Simulation summary

Crystal & Symmetry & System & Theory & Average nearest-neighbour interatomic distance [Å] & Extent of the slab's atomic coordinates along the surface normal [Å] & Shortest interatomic distance [Å] \\
\hline
ordered Hf$_{0.6}$Zr$_{0.4}$C & Immm & (010)-oriented surface, 9.3 Å film & DFT (PBEsol) & 2.267 & 6.966 & 2.215 \\
Cu3Sn & P63/mmc & (0001) surface, 8.5 Å film & DFT (PBEsol) & 2.608 & 6.744 & 2.562 \\
Li$_2$SbNbO$_6$ & R$\bar{3}$ & (11$\bar{2}$0)-oriented surface, 10.4 Å film & DFT (PBE) & 1.937 & 9.925 & 1.773 \\
ZrVC$_2$ & R$\bar{3}$m & (11$\bar{2}$0)-oriented surface, 4.7 Å film & DFT (r2SCAN) & 2.078 & 3.134 & 2.009 \\
ordered Mg$_2$Si$_{0.5}$Ge$_{0.5}$ & R$\bar{3}$m & (11$\bar{2}$0)-oriented surface, 6.8 Å film & DFT (PBE) & 2.727 & 4.838 & 2.687 \\
PtPdZn$_2$ & Cmcm & (001)-oriented surface, 8.1 Å film & DFT (PBEsol) & 2.604 & 6.198 & 2.583 \\
Fe$_3$Ni$_2$ & R$\bar{3}$m & (0001)-oriented surface, 8.2 Å film & DFT (PBE) & 2.358 & 7.128 & 2.321 \\
NaCrSe$_2$ & R$\bar{3}$m & (11$\bar{2}$0)-oriented surface, 5.7 Å film & DFT (PBE) & 2.589 & 4.278 & 2.430 \\